Simulation summary

A15 Nb3Te, (110) surface, half a layer of Te termination above Nb | DFT-r2SCAN | surface energy σ 1.59 J m-2
BaUO4 (space group No. 57), (010) surface, half a layer of O termination above Ba | DFT-r2SCAN | surface energy σ 0.95 J m-2
Zn5TeSe4 (space group I-4m2), (1110) surface, ending in Zn5TeSe4 over Zn5TeSe4 | DFT-r2SCAN | surface energy σ 0.38 J m-2
Zn4Ta2O9 (space group No. 165), (0001) surface, Zn termination above 3 O | DFT-r2SCAN | surface energy σ 0.80 J m-2
K2SnSe3 (space group No. 2), (010) surface, K termination above Se | r²SCAN+rVV10 | surface energy σ 0.26 J m-2
Mg2RhPt (space group Fm-3m), (110) surface, ending in Mg2RhPt over Mg2RhPt | DFT-r2SCAN | surface energy σ 1.68 J m-2
Ag3AuF8 (space group No. 21), (001) surface, half a layer of AgF2 termination above Ag | DFT-r2SCAN | surface energy σ 0.37 J m-2
ordered Sr0.5Ca0.5MnO3 (space group No. 26), (110) surface, O termination above half a layer of Mn and O | r²SCAN+U | surface energy σ 1.33 J m-2
WSeS (space group No. 164), (0001) surface, S termination above W | r²SCAN+rVV10 | surface energy σ 0.19 J m-2
beta-Ca, (211) surface, Ca termination above Ca | DFT-r2SCAN | surface energy σ 0.56 J m-2
NiPSe3 (space group C2/m), (131) surface, ending in P over Ni2Se6 | r²SCAN+rVV10 | surface energy σ 0.52 J m-2
HfSe2S (space group No. 11), (10-1) surface, S termination above 2 Se | r²SCAN+rVV10 | surface energy σ 0.31 J m-2
Sm3Ru (space group No. 62), (010) surface, Sm termination above SmRu | DFT-r2SCAN | surface energy σ 0.94 J m-2
Er2Rh3Si (space group R-3m), (10-11) surface, ending in half a plane of Rh over Er | DFT-r2SCAN | surface energy σ 1.77 J m-2
CsTl (space group No. 70), (011) surface, Cs termination above Cs and Cs | DFT-r2SCAN | surface energy σ 0.16 J m-2
Zr6NiAl2 (space group P-62m), (10-10) surface, ending in Zr over Al | DFT-r2SCAN | surface energy σ 1.89 J m-2
HfTe4 (space group No. 124), (100) surface, Te termination above Te and Hf | r²SCAN+rVV10 | surface energy σ 0.42 J m-2
Fe5Ga2Si (space group I4/mmm), (001) surface, ending in Ga over 2 Fe | DFT-r2SCAN | surface energy σ 1.89 J m-2
C15 CaPd2, (100) surface, half a layer of Pd termination above Ca | DFT-r2SCAN | surface energy σ 1.29 J m-2
AuSeO3 (space group No. 2), (010) surface, Se termination above O | r²SCAN+rVV10 | surface energy σ 0.24 J m-2
BaZn2Si2O7 (space group No. 63), (110) surface, 2 O termination above Si | DFT-r2SCAN | surface energy σ 0.76 J m-2
NiV2Te2O10 (space group No. 2), (010) surface, Te termination above O | r²SCAN+U | surface energy σ 0.68 J m-2
AgAlP2S6 (space group No. 5), (001) surface, 3 S termination above P | r²SCAN+rVV10 | surface energy σ 0.14 J m-2
Cu3Si (space group I4/mmm), (001) surface, ending in half a plane of CuSi over 2 Cu | DFT-r2SCAN | surface energy σ 1.66 J m-2